According to DFT (PBEsol), Ba<sub>2</sub>LaTaSe<sub>6</sub> in R-3 has an electron effective mass m* of 0.36 m₀.
According to r2SCAN meta-GGA, Li<sub>3</sub>Ag<sub>2</sub>AuAt<sub>6</sub> in P31m has an electron effective mass m* of 0.15 m₀.
At the DFT (PBEsol) level, Sc2HfIr2 in P-3m1 shows an average DOS within approximately ±0.2 eV of the Fermi level of 0.585 states/eV per atom, a Voigt–Reuss–Hill shear modulus of 56.38 GPa, a VRH Young's modulus of 149.8 GPa, a single-crystal elastic constant C11 of 227.2 GPa, a single-crystal elastic constant C12 of 110.0 GPa and a single-crystal elastic constant C13 of 114.2 GPa.
At the DFT (PBEsol) level, orthorhombic OsB2 in Pmmn (+2% biaxial strain in the (001) plane, other dimensions held) shows an average DOS within approximately ±0.2 eV of the Fermi level of 0.212 states/eV per atom, a direction-averaged Drude plasma frequency of 4.388 eV, a direction-averaged ρλ of 16.02 10⁻¹⁶ Ω m², a strain-induced change in total energy of 16.28 meV atom⁻¹ and a mean in-plane stress (negative in compression) of 13.70 GPa.
At the r2SCAN meta-GGA level, CdCN<sub>2</sub> in R-3m (+1% biaxial strain in the (0001) plane, other dimensions held) shows a mean nearest-neighbour (NN) spacing of 1.519 Å, a minimum distance from N to its nearest neighbors of 1.229 Å and a d<sub>max</sub> from N to its first coordination shell of 1.229 Å.
According to HSE06 hybrid DFT, InGa<sub>2</sub>BAs<sub>3</sub>P in Cm has a calculated min. direct gap of 0.673 eV.
At the r²SCAN+D4 level, LaSeO<sub>3</sub>F in P-1 shows a hole effective mass (harmonic mean over directions) of 2.218 m₀.
At the r2SCAN meta-GGA level, Hg4Zn3Se2Te5 in R3m (+2.4% biaxial strain in the (11-20) plane) shows a perpendicular strain ε<sub>⊥</sub> along the (11-20) normal of -2.067 %.
At the DFT (PBEsol) level, ScNi<sub>5</sub>Al<sub>4</sub> in P4/mmm shows an average volume per atom of 12.4 Å3/atom.
According to r2SCAN meta-GGA, CsRb2Ir3O6 in Cm has a wavenumber of the lowest-lying optical phonon at the Brillouin zone centre (negative if imaginary) of 74.94 cm⁻¹.
At the vdW-DF-cx level, Ta<sub>2</sub>W<sub>2</sub>CN<sub>3</sub> in Pmm2 (remark: doubtful: it includes the strain energy of another functional's geometry) shows an E<sub>f</sub> of -0.70 eV atom⁻¹.
At the HSEsol level, ordered Ga<sub>0.2</sub>Al<sub>0.8</sub>P<sub>0.2</sub>Sb<sub>0.8</sub> in R3m (+1% biaxial strain in the (0001) plane) shows a calculated energy band gap of 0.71 eV.